According to rev-vdW-DF2, the band of the Hf-O stretch of OH bonded to Hf (the higher in wavenumber of 2 such; one mode per cell) at the reacting site after the step O-H* + O-Hf(OH)3* → (O)2Hf(OH)2* + H2O (earlier: HfCl4 binds at O-H and loses Cl as HCl, then H2O replaces the grafted group's Cl with OH, releasing HCl (three times)) on a-SiO2 surface at a coverage of 4.1 OH/nm² (cell area 1.5 nm²) (remark: not checked against measurements; one small patch, and a learned potential made the glass; the product may have lower forms) has an infrared band strength per cell for out-of-plane polarisation of 160 km/mol.

At the HSE06 hybrid DFT level, vanadium on the Si site in β-Si3N4 (charge -1, spin 1, about Cs symmetry, nucleus: Si with 4 N at 1.68 to 1.75 Å, 2.95 Å from the atom with the most spin) (remark: the isotropic part lacks core polarization) shows an isotropic ²⁹Si hyperfine parameter A_iso of -12.2 MHz and an axial component b of the ²⁹Si hyperfine tensor (A∥ = a + 2b) of -0.79 MHz.

According to r2SCAN+rVV10, the ligand transfer O* + WOF4 → O-WOF3* + F*, which hands F to a top Zn atom (originally bonded to 3 O) on clean w-ZnO(10-10) (1.34 nm² surface cell) has a Bader charge of the reacting Zn atom at the transition state of 1.32 e, a Bader charge of the reacting O atom at the transition state of -1.16 e, a Bader charge of the reacting W atom at the transition state of 3.14 e and a Bader charge of the reacting F atom at the transition state of -0.76 e.

At the r2SCAN meta-GGA level, Ce on Al's site in InAlP2 (space group P-4m2) shows a d_min(Ce–P), q = +1 of 2.67 Å, a displacement of Ce from the lattice site in charge state +1 of 0.44 Å, a d_min(Ce–P), q = 0 of 2.77 Å and a displacement of Ce from the lattice site in charge state 0 of 0.04 Å.

According to r2SCAN meta-GGA, an O atom (bonded to 3 Ga; 3.40 Å from the defect) at interstitial H (charge +1; as a hydroxyl; nearest metals Ga at 2.4 Å, Ga at 2.5 Å, Zn at 2.8 Å, Zn at 2.8 Å and Ga at 3.0 Å) in amorphous GaZnO_x (Ga/Zn = 1/1) (remark: such values missed their lab check; a learned potential made the glass) has a ¹⁷O quadrupolar coupling constant C_Q of 5.00 MHz and an electric field gradient asymmetry parameter of 0.09.

At the ωB97X-D3(BJ) level, the transition state of the gas-phase protolysis GaH(CH3)2 + H2 → GaH2(CH3) + CH4 (singlet path) shows a r_H–C (forming bond) of 1.50 Å and a forming-bond H-C Mayer BO of 0.30.

According to r2SCAN+rVV10, the reaction GeCl4(g) + H* → GeCl3* + HCl(g) (exchange with a surface group; the two bonds swap partners) at a surface Sn atom next to Ge on hydrogen-passivated germanium (001) surface with 2×1 periodicity (2.56 nm² surface cell) has a d(Ge-Sn) of the new bond, product of 2.63 Å.

At the HSE06-D3(BJ)//r2SCAN+rVV10 level, the etch step (*GeH)(*Si)2SiH + H(g) → (*Si)2SiH2 + *GeH• (H• breaking the Si-Ge dimer bond, from the Si side) on Si0.5Ge0.5(100)-(2×1):H (one H per dimer atom) (at a site with one Si that starts bonded to H at 1.49, Si at 2.35, Si at 2.36 and Ge at 2.46 Å, whose 2.46 Å bond breaks, 1.22 nm² cell) (remark: its k-points omit Γ, so the gap may be too wide; one random arrangement of the alloy) shows a calculated electronic band gap of the thin slab prior to the step, with surface states included of 2.07 eV, a highest occupied level of the slab relative to the vacuum level before reaction of -5.26 eV, an E_LUMO − E_vac of the slab before reaction of -3.19 eV and a calculated electronic gap of the thin slab model with surface-bound products, counting surface states of 1.48 eV.

At the r2SCAN meta-GGA level, a Zn atom (bonded to 4 O at 1.90 to 2.08 Å) in amorphous InGaZnO_x (In/Ga/Zn molar ratio 1/3/6) (sample 5, generated by quenching, no defect introduced) (remark: such values missed their lab check; a learned potential made the glass) shows a C_Q (e²qQ/h) of ⁶⁷Zn of -22.7 MHz and an electric field gradient asymmetry parameter of 0.83.

At the r2SCAN+rVV10 level, a single Ir adatom on monolayer 1T-HfSe2 (remark: may depend on the cell and k-mesh) shows a nearest Se neighbor distance at the minimum-energy binding site of 2.41 Å, a z_ad − z_top(clean) at the lowest-energy site of 0.33 Å, a Bader charge in the ground-state adsorption site of -0.47 e and a size of the adatom's Hirshfeld spin moment at its lowest-energy binding site of 0.47 Bohr magnetons.

According to r2SCAN with a full core hole, an O atom (neighbours Zn at 1.83 Å (which has 3 O), Zn at 2.07 Å (4 O), Zn at 2.08 Å (4 O), Zn at 2.09 Å (4 O); 2.38 Å from the defect) at an O vacancy (charge +2; the missing O was bonded to 1 In and 3 Zn; nearest metals Zn at 2.1 Å, Zn at 2.3 Å, In at 2.6 Å, Zn at 2.9 Å and Zn at 2.9 Å) in amorphous InZnO_x (In/Zn = 1/2) (remark: such values missed their lab check; a learned potential made the glass) has an O K-edge XAS onset shift vs. the same atom in the defect-free structure of -0.60 eV and a shift of the intensity-weighted mean energy of the O K-edge absorption vs. the same atom with the defect absent of -0.52 eV.

At the r2SCAN + harmonic transition-state theory level, V_O near the GeO2/Ge(001) interface (5.1 Å into the amorphous GeO2 from interface 2, total charge 0, reaction: Ge-Ge + H2O → Ge-OH + H-Ge) (remark: one path at one site in one model; may include a change elsewhere in the stack; the top is that of the reactants' approach, before the bond breaks; only H's modes are counted, with one too many at the saddle; no tunnelling; not checked against measurements) shows a deuterium kinetic isotope effect (k_H/k_D) on the forward rate constant at 125 °C of 1.1, a deuterium kinetic isotope effect (k_H/k_D) on the forward rate constant at 400 °C of 1.0, a deuterium kinetic isotope effect (k_H/k_D) for the backward reaction at 125 °C of 0.5 and a deuterium kinetic isotope effect (k_H/k_D) for the backward reaction at 400 °C of 0.7.

According to optB88-vdW//rev-vdW-DF2, the reaction Si3H8* → SiH3SiH2SiH2* + H* on Si-terminated IrSi(011) (axes b < a < c) precovered with 7.6 Si per nm² (1.57 nm² cell) (remark: the same calculation in rev-vdW-DF2 missed its lab check on clean surfaces' barriers; it binds differently on the clean surface; the clean surface's value is doubtful) has a TS energy shift, covered minus clean surface, gas-referenced of 0.43 eV.

According to r2SCAN meta-GGA, Mo substituting for Ir at the Σ3 (111)[1-10] symmetric tilt grain boundary in CsCl-type IrAl (substituting on the most open Ir site, one solute atom per 0.62 nm²) (remark: not checked against measurements) has a bulk-to-segregation-site energy difference for the solute, substitutional in bulk IrAl as reference (negative = exothermic segregation) of 0.94 eV.

According to rev-vdW-DF2, an ordered monolayer of the phosphonic acid C10H6F17O3P (R-PO(OH)2 → RPO3H* + ½ H2, R = 1H,1H,2H,2H-perfluorodecyl) on clean Ta-terminated θ-TaN(0001) (packing density 3.84 molecules/nm², 2 per supercell) (remark: not checked against measurements) has a substrate work function before coating of 5.29 eV.

At the HISS level, N on O's site near the interface of SiO2 on the polar faces of 4H-SiC (0.9 Å into the amorphous SiO2 from interface 1, the Si face, (0001), of 4H-SiC against SiO2, at a site bonded to 2 Si) (remark: one site in one model; shallow levels aren't counted; its rebonding leaves an atom further out short of a bond) shows a lowest-formation-energy charge state with the Fermi level at the valence band edge of 4H-SiC of 1 e and a most stable charge state when E_F lies at the CBM of 4H-SiC of -1 e.

According to DFT (PBEsol), a (001) superlattice of perovskite BaTiO3 and BaZrO3 (3 and 1 cation planes in turn, stress-free, space group Pmc21, pseudocubic axes a ≤ b, single domain at 0 K and fixed strain) (remark: the same calculation in r2SCAN+rVV10 missed its lab check; the cell is polar, so this may be a frozen ferroelectric's response) has an average static permittivity ⟨ε_s⟩ of 55.0, a static ε_r normal to the layers of 103, a static k-value in the a direction of 31.2, a static κ along the b axis of 31.2 and a c-axis static κ of 103.

According to DFT (PBEsol), the tetragonal (P42/nmc) phase of ZrO2 doped with Tb on 12.5% of cation sites, with 3.12% of the O sites vacant for charge compensation (zero stress, one Zr28Tb4O62 special quasirandom structure (SQS)) (remark: not checked against measurements) has a smallest pseudocubic lattice constant of 5.119 Å, a pseudocubic lattice parameter b_pc, with a_pc ≤ b_pc ≤ c_pc of 5.121 Å and a longest edge of the pseudocubic cell of 5.146 Å.

According to harmonic transition-state theory on rev-vdW-DF2, the reaction PtO(MeCp)* → Pt(MeCp)* + O* on Pt(111) (remark: this method missed its lab check on barriers; an adsorbate's ring lies on the surface, and has nearly left its metal) has a base-10 logarithm of the forward reaction rate constant in s⁻¹ at 200 °C of 10.7, a base-10 logarithm of the forward reaction rate constant in s⁻¹ at 300 °C of 11.2 and a base-10 logarithm of the forward reaction rate constant in s⁻¹ at 400 °C of 11.6.

At the HSE06-D3//r2SCAN+rVV10 level, Si(OEt)4 adsorbed on hydroxylated monoclinic HfO2(001), with 7.6 bridging OH per nm² (coverage 0.95 per nm², intact) (remark: not checked against measurements) shows an energy of adsorption, negative when adsorption is favorable of -1.94 eV.

At the RPBE level, in-plane N diffusion in the Σ5 (310)/[001] symmetric tilt GB of BCC W (remark: the same calculation in r2SCAN missed its lab check) shows a diffusion activation energy along [001], including any defect formation of 1.10 eV, a diffusion activation energy along [1-30], including any defect formation of 1.38 eV, a change in diffusion activation energy from bulk to boundary (direction of lowest activation energy) of 0.42 eV and an activation energy in the easiest direction minus the bulk value, plus the segregation energy of -1.85 eV.

According to r2SCAN+rVV10, the etch step (*Ge)GeH3 + *Ge-H → *Ge + *Ge + GeH4(g) (GeH4 leaving, with a neighbour's H; once the site has reacted with 2 H2) on Ge(100)-2×1 with the dangling bond of every dimer atom saturated by one H (1.28 nm² surface cell) (remark: may include the relief of strain in an etched pit) has a change in perpendicular dipole moment per cell from the starting surface to the end of the step (positive towards the vacuum, any evolved gas removed) of -0.04 e Å.

At the r2SCAN+rVV10 level, a free-standing (100) film of 6 cation layers cut from rutile (P42/mnm) TiO2 (2×2 cell, with 1 × (O replaced by 2 Cl) on each face per 54 Å² cell) (remark: not checked against measurements) shows a separation of cation layers 1 and 2 (layer 1 outermost, mean of the two faces) of 2.277 Å, a separation of cation layers 2 and 3 (layer 1 outermost, mean of the two faces) of 2.335 Å and a separation of cation layers 3 and 4 (layer 1 outermost, mean of the two faces) of 2.283 Å.

According to r2SCAN+rVV10, P21/c-phase Hf0.5Zr0.5O2 with 6.25% of the cation sites taken by La and 3.12% of the anion sites taken by Cl (zero stress, one Hf15Zr15La2O62Cl2 special quasirandom structure (SQS)) has a β angle of 98.5 deg and a unit-cell volume per cation site of 35.61 Å^3.